Calculated properties

BiRhCl6 [C2], on the lattice of BiRhBr6 by rVV10 (remark: without LO-TO splitting) => top optical phonon 282 cm-1
TiZr3N4O2 [Cm] by optB88-vdW (remark: doubtful: it includes the strain energy of another functional's geometry) => energy of mixing from Ti2N2O and Zr2N2O in the C2/m structure -7.340 meV/atom
CuAu-type IrNb by LDA => density of states within about 0.4 eV of the Fermi level 0.805 states/eV per atom
PbCdSSe [P-6m2] by HSE06 => lattice constant a 4.056 Å, lattice constant c 13.98 Å, density 7.181 g/cm³, mean distance to the nearest neighbour 2.881 Å
CuWHf [P4/nmm] by HSE06 (remark: without LO-TO splitting) => top optical phonon 221 cm-1
HgCdSb2As2 [Pm] by HSE06 => calculated band gap 0.0 eV
InCd2AgS4 [I-42m], -4.5% biaxial strain in the (001) plane by r2SCAN+D3(BJ)-ATM => energy relative to the unstrained cell 14.94 meV/atom, mean in-plane stress, positive in tension -2.231 GPa
GaAuMg6 [I4/mmm] by GGA-PBEsol => energy of formation -0.2 eV/atom
AuSr2Si [Amm2] by HSE06 (remark: doubtful: it includes the strain energy of another functional's geometry) => energy of formation -0.5 eV/atom
YAgFr2Br2Cl4 [I4/mmm] by r²SCAN => volume 33 Å³/atom
Cu2PdPt [Fm-3m] by GGA-PBEsol => volume 13 Å³/atom
In2Ga3As4Sb [R3m], +1% biaxial strain in the (0001) plane by HSE06 => volume 27 Å³/atom